Calculated properties

Task: estimate the r2SCAN meta-GGA result for Ca2Cu2AsSb in Pmma.
Answer: relative energy E_rel (reference: P6̄m2 ordering) -7.432 meV per atom

Q: What does r2SCAN meta-GGA give for hexagonal Cs₄RbKBi₂ in P6̄2m?
A: The relative energy E_rel (reference: P6̄m2 ordering) is -1.204 meV per atom.

Task: estimate the r2SCAN+SOC result for orthorhombic Na₂AgAuTe₂ in Amm2 (remark: doubtful: it includes the strain energy of another functional's geometry).
Answer: relative energy E_rel (reference: P6̄m2 ordering) 3.633 meV per atom

Task: estimate the HSE12s result for Zr4AlIn in Cm (remark: doubtful: it includes the strain energy of another functional's geometry).
Answer: relative energy E_rel (reference: P6̄m2 ordering) -5.182 meV per atom

Task: estimate the DFT (PBEsol) result for HfTi3Sn2 in P-3m1 (P-3m1 order with 57% unlike pairs).
Answer: relative energy E_rel (reference: P6̄m2 ordering) -80.33 meV per atom

Q: What does HSE06 hybrid DFT give for orthorhombic AgAuIn₄ in Pmma (remark: doubtful: it includes the strain energy of another functional's geometry)?
A: The relative energy E_rel (reference: P6̄m2 ordering) is -2.651 meV per atom.

Task: estimate the PET-OMat-S (machine-learned potential) result for HfZrSbAs in P63mc.
Answer: relative energy E_rel (reference: P6̄m2 ordering) -0.796 meV per atom

Q: What does DFT (PBEsol) give for LiSr2AgP2 in Pmma?
A: The relative energy E_rel (reference: P6̄m2 ordering) is 1.933 meV per atom.